Computed values

## ruthenium zinc phosphide Ru4ZnP2 [P4/mmm]
r2SCAN meta-GGA results
V/N: 13.2 Å3/atom

## intermetallic V5Al2 [C2/m]
r2SCAN meta-GGA results
magnetic moment per atom: 0.00 Bohr magnetons per atom

## intermetallic LaPd2Ga(101) surface [Pnma]
r2SCAN meta-GGA results
γ_surf: 1.04 J/m2

## Lu11Y12HfO26(O2)11 [P1]
r2SCAN meta-GGA results
bulk elastic modulus: 165 GPa

## Ba2 O6 Te1 Zn1 [C2/m]
a learned potential, on slabs that it relaxed and DFT didn't results
average surface energy of the equilibrium crystal shape from slabs relaxed with a machine-learned potential rather than DFT: 1.10 J/m2
fractional contribution of the dominant facet family to the Wulff surface area, using MLFF-relaxed rather than DFT-relaxed slabs: 43 %
flatness of the Wulff polyhedron based on surface slabs relaxed only with a machine-learned force field: 1.05
elongation of the equilibrium crystal shape from slabs relaxed with a machine-learned potential rather than DFT: 1.26
equilibrium morphology sphericity (slabs optimised by ML potential, not by DFT): 0.915

## zirconium germanate [I41/a], ion: Cu, by: interstitial, directions: 1
HSE06 (on a learned potential's structures, which DFT didn't relax again where its forces were small, with any size correction from that potential's own relaxations, and in HSEsol's lattice) results
copper interstitial migration energy along the most favorable pathway (HSE06): 0.94 eV

## intermetallic NdIr2Al2 [P4/nmm]
r2SCAN meta-GGA results
bulk elastic modulus: 146 GPa

## BaO3 [Aea2]
HSE06 hybrid DFT results
computed band gap: 4.29 eV